1. 180° domain wall parallel to (10-10) in MgSe (wurtzite, P6_3mc), the zigzag inversion boundary IDB*, at +3% biaxial strain across the polar axis: LDA on r2SCAN+rVV10 geometries (remark: not checked against measurements) domain wall formation energy (DWE) 59 mJ/m², ΔE‡ for a one-step displacement of the whole domain wall, per wall area 110.1 mJ/m²
2. 180° domain wall parallel to (11-20) in AlN (wurtzite, P6_3mc), the armchair inversion boundary, at +3% biaxial strain across the polar axis: DFT (r2SCAN) (remark: not checked against measurements) domain wall formation energy (DWE) 243.5 mJ/m², ΔE‡ for a one-step displacement of the whole domain wall, per wall area 224.0 mJ/m², polarisation difference between the two domains separated by the wall 241.9 μC cm⁻²
3. (100) boundary between ferroelectric domains with polarizations 180° apart in tetragonal KNbO3, at -1% biaxial strain across the polar axis: HSE06 on r2SCAN+rVV10 geometries (remark: not checked against measurements) domain wall formation energy (DWE) 16.9 mJ/m²
4. the 180° domain wall on (010) in polar orthorhombic (Pca21) HfO2, with the tetragonal pattern kept and the polar layers shifted by half a cell, strained across the polar axis by 0% along a and +1.5% along b: LDA on r2SCAN+rVV10 geometries (remark: not checked against measurements) domain wall formation energy (DWE) 375 mJ/m², barrier for rigid one-step wall motion, O staying in its cation tetrahedron 110.3 mJ/m²
5. 180° DW on (010) in o-ZrO2 (Pca21), with the tetragonal pattern reversed and the polar layers in register, which is locally Pbca, strained across the polar axis by 0% along a and +3% along b: r2SCAN+rVV10 (remark: not checked against measurements) domain wall formation energy (DWE) 5.6 mJ/m², activation energy for concerted one-step motion of the full wall with oxygen crossing the cation plane 213.1 mJ/m², field that removes the barrier for the whole wall to move at 0 K (with oxygen crossing the cation plane) 12 MV/cm, change in polarization across the wall, with oxygen crossing the cation plane 135.8 μC cm⁻², excess length normal to the domain wall -3 pm
6. 180° domain wall parallel to (10-10) in Al0.546Sc0.454N (wurtzite, P6_3mc), the zigzag inversion boundary IDB*, one random arrangement of 216 sites: LDA on r2SCAN+rVV10 geometries (remark: not checked against measurements) domain wall formation energy (DWE) 171 mJ/m², average domain wall migration barrier per unit area for a one-step advance of a flat wall 188 mJ/m²
7. 180° domain wall parallel to (10-10) in ZnO (wurtzite, P6_3mc), the zigzag inversion boundary IDB*, at -3% biaxial strain across the polar axis: DFT (r2SCAN) (remark: not checked against measurements) domain wall formation energy (DWE) 202.3 mJ/m², ΔE‡ for a one-step displacement of the whole domain wall, per wall area 349.0 mJ/m², polarisation difference between the two domains separated by the wall 196.0 μC cm⁻²
8. 180° domain wall parallel to (11-20) in Al0.875B0.125N (wurtzite, P6_3mc), the armchair inversion boundary, one random arrangement of 240 sites: r2SCAN+rVV10 (remark: not checked against measurements) domain wall formation energy (DWE) 317 mJ/m², average domain wall migration barrier per unit area for a one-step advance of a flat wall 274 mJ/m²
9. 180° DW on (010) in o-Hf0.5Zr0.5O2 (Pca21), with the tetragonal pattern reversed and the polar layers shifted by half a cell, cations ordered in planes that alternate along c, at -2% biaxial strain across the polar axis: DFT-PBEsol (remark: not checked against measurements) domain wall formation energy (DWE) 244.6 mJ/m², barrier for rigid one-step wall motion, O staying in its cation tetrahedron 409.4 mJ/m², change in polarization across the wall, with oxygen staying in its cation tetrahedron 121.3 μC cm⁻²
10. 180° domain wall parallel to (31-40) in LiI (wurtzite, P6_3mc), an IDB* with a kink every 3½ cells, whose step moves those kinks, at +3% biaxial strain across the polar axis: r2SCAN+rVV10 (remark: not checked against measurements) domain wall formation energy (DWE) 22 mJ/m², ΔE‡ for a one-step displacement of the whole domain wall, per wall area 10.6 mJ/m², activationless field for motion of the whole domain wall at 0 K 8.6 MV/cm, polarisation difference between the two domains separated by the wall 39.7 μC cm⁻²
11. 180° domain wall parallel to (10-10) in SiC (wurtzite, P6_3mc), the zigzag inversion boundary IDB*, at -4% biaxial strain across the polar axis: DFT (r2SCAN) (remark: not checked against measurements) domain wall formation energy (DWE) 552.8 mJ/m², ΔE‡ for a one-step displacement of the whole domain wall, per wall area 1244.8 mJ/m², polarisation difference between the two domains separated by the wall 419.4 μC cm⁻²
12. the 180° domain wall on (10-10) in wurtzite Al0.833Ca0.083Si0.083N, the zigzag inversion boundary IDB*, one random arrangement of 216 sites: HSE06 on r2SCAN+rVV10 geometries (remark: not checked against measurements) domain wall formation energy (DWE) 233 mJ/m², average domain wall migration barrier per unit area for a one-step advance of a flat wall 543 mJ/m²
13. 180° domain wall parallel to (31-40) in ZnS (wurtzite, P6_3mc), an IDB* with a kink every 3½ cells, whose step moves those kinks: HSE06 on r2SCAN+rVV10 geometries (remark: not checked against measurements) domain wall formation energy (DWE) 153.5 mJ/m², ΔE‡ for a one-step displacement of the whole domain wall, per wall area 61.3 mJ/m²
14. 180° domain wall parallel to (10-10) in BeO (wurtzite, P6_3mc), the zigzag inversion boundary IDB*, at +2% biaxial strain across the polar axis: HSE06 on r2SCAN+rVV10 geometries (remark: not checked against measurements) domain wall formation energy (DWE) 190.3 mJ/m², ΔE‡ for a one-step displacement of the whole domain wall, per wall area 459.8 mJ/m²
15. 180° domain wall parallel to (11-20) in CdS (wurtzite, P6_3mc), the armchair inversion boundary: DFT-PBEsol (remark: not checked against measurements) domain wall formation energy (DWE) 120.7 mJ/m², ΔE‡ for a one-step displacement of the whole domain wall, per wall area 101.9 mJ/m², polarisation difference between the two domains separated by the wall 106.8 μC cm⁻²
16. the 180° domain wall on (11-20) in wurtzite GaP, the armchair inversion boundary: LDA on r2SCAN+rVV10 geometries (remark: not checked against measurements) domain wall formation energy (DWE) 302.8 mJ/m², ΔE‡ for a one-step displacement of the whole domain wall, per wall area 297.0 mJ/m²
17. 180° DW on (010) in o-Hf0.875Ce0.125O2 (Pca21), with the tetragonal pattern reversed and the polar layers in register, which is locally Pbca, one random arrangement of 168 sites: r2SCAN on r2SCAN+rVV10 geometries (remark: not checked against measurements) domain wall formation energy (DWE) -28 mJ/m², mean barrier for the wall to move one step, held flat (with oxygen crossing the cation plane) 295 mJ/m²
18. 180° domain wall parallel to (10-10) in Zn0.750Ca0.250O (wurtzite, P6_3mc), the zigzag inversion boundary IDB*, one random arrangement of 216 sites: HSE06 on r2SCAN+rVV10 geometries (remark: not checked against measurements) domain wall formation energy (DWE) 86 mJ/m², average domain wall migration barrier per unit area for a one-step advance of a flat wall 158 mJ/m²
19. 180° domain wall parallel to (10-10) in Ga0.917La0.083N (wurtzite, P6_3mc), the zigzag inversion boundary IDB*, one random arrangement of 216 sites: PBEsol on r2SCAN+rVV10 geometries (remark: not checked against measurements) domain wall formation energy (DWE) 210 mJ/m², average domain wall migration barrier per unit area for a one-step advance of a flat wall 503 mJ/m²
20. head-to-tail 90° domain wall on the (011) plane in Pca21 Hf0.75Zr0.25O2, a twin that exchanges b and c, by the operation (-a,c,b), cations ordered with one Zr in each 12-atom cell: HSE06 on r2SCAN+rVV10 geometries (remark: not checked against measurements) domain wall formation energy (DWE) 586.2 mJ/m², barrier for rigid one-step wall motion, O staying in its cation tetrahedron 85.8 mJ/m²
21. 180° domain wall parallel to (21-30) in Al0.417Ga0.583N (wurtzite, P6_3mc), an IDB* with a kink every 2½ cells, whose step moves those kinks, one random arrangement of 216 sites: r2SCAN+rVV10 (remark: not checked against measurements) domain wall formation energy (DWE) 366 mJ/m²
22. 180° domain wall parallel to (10-10) in Al0.926Sc0.037Y0.037N (wurtzite, P6_3mc), the zigzag inversion boundary IDB*, one random arrangement of 216 sites: PBEsol on r2SCAN+rVV10 geometries (remark: not checked against measurements) domain wall formation energy (DWE) 213 mJ/m², average domain wall migration barrier per unit area for a one-step advance of a flat wall 478 mJ/m²
23. 180° domain wall parallel to (11-20) in Al0.750Mg0.125Hf0.125N (wurtzite, P6_3mc), the armchair inversion boundary, one random arrangement of 240 sites: PBEsol on r2SCAN+rVV10 geometries (remark: not checked against measurements) domain wall formation energy (DWE) 254 mJ/m², average domain wall migration barrier per unit area for a one-step advance of a flat wall 176 mJ/m²
24. 180° DW on (010) in o-Hf0.750Ce0.250O2 (Pca21), with the tetragonal pattern reversed and the polar layers in register, which is locally Pbca, one random arrangement of 168 sites: PBEsol on r2SCAN+rVV10 geometries (remark: not checked against measurements) domain wall formation energy (DWE) -6 mJ/m², mean barrier for the wall to move one step, held flat (with oxygen crossing the cation plane) 352 mJ/m²
25. 180° domain wall parallel to (11-20) in BN (wurtzite, P6_3mc), the armchair inversion boundary, at +2% biaxial strain across the polar axis: r2SCAN+rVV10 (remark: not checked against measurements) domain wall formation energy (DWE) 870.3 mJ/m², ΔE‡ for a one-step displacement of the whole domain wall, per wall area 943.6 mJ/m², activationless field for motion of the whole domain wall at 0 K 68 MV/cm, polarisation difference between the two domains separated by the wall 414.2 μC cm⁻²
26. the 180° domain wall on (11-20) in R3c LiNbO3, the Y wall, at +3% biaxial strain across the polar axis: HSE06 on r2SCAN+rVV10 geometries (remark: not checked against measurements) domain wall formation energy (DWE) 182.2 mJ/m², ΔE‡ for a one-step displacement of the whole domain wall, per wall area 31.2 mJ/m²
27. the 180° domain wall on (21-30) in wurtzite Al0.167Ga0.833N, an IDB* with a kink every 2½ cells, whose step moves those kinks, one random arrangement of 216 sites: LDA on r2SCAN+rVV10 geometries (remark: not checked against measurements) domain wall formation energy (DWE) 383 mJ/m²
28. the 180° domain wall on (10-10) in wurtzite Al0.500Zn0.250Ti0.250N, the zigzag inversion boundary IDB*, one random arrangement of 216 sites: r2SCAN on r2SCAN+rVV10 geometries (remark: not checked against measurements) domain wall formation energy (DWE) 179 mJ/m², average domain wall migration barrier per unit area for a one-step advance of a flat wall 307 mJ/m²
29. the 180° domain wall on (100) in tetragonal PbTiO3, at -2% biaxial strain across the polar axis: r2SCAN+rVV10 (remark: not checked against measurements) domain wall formation energy (DWE) 327.2 mJ/m², ΔE‡ for a one-step displacement of the whole domain wall, per wall area 396.3 mJ/m², activationless field for motion of the whole domain wall at 0 K 14 MV/cm, polarisation difference between the two domains separated by the wall 228.9 μC cm⁻², excess length normal to the domain wall 4 pm, largest Bloch-like polar displacement in the wall 0.000 Å
30. 180° domain wall parallel to (11-20) in Al0.167Ga0.833N (wurtzite, P6_3mc), the armchair inversion boundary, one random arrangement of 240 sites: LDA on r2SCAN+rVV10 geometries (remark: not checked against measurements) domain wall formation energy (DWE) 379 mJ/m², average domain wall migration barrier per unit area for a one-step advance of a flat wall 330 mJ/m²
31. 180° domain wall parallel to (21-30) in GaN (wurtzite, P6_3mc), an IDB* with a kink every 2½ cells, whose step moves those kinks, at +3% biaxial strain across the polar axis: HSE06 on r2SCAN+rVV10 geometries (remark: not checked against measurements) domain wall formation energy (DWE) 295 mJ/m², ΔE‡ for a one-step displacement of the whole domain wall, per wall area 169.2 mJ/m²
32. 180° domain wall parallel to (10-10) in Al0.833Y0.167N (wurtzite, P6_3mc), the zigzag inversion boundary IDB*, one random arrangement of 216 sites: PBEsol on r2SCAN+rVV10 geometries (remark: not checked against measurements) domain wall formation energy (DWE) 176 mJ/m², average domain wall migration barrier per unit area for a one-step advance of a flat wall 444 mJ/m²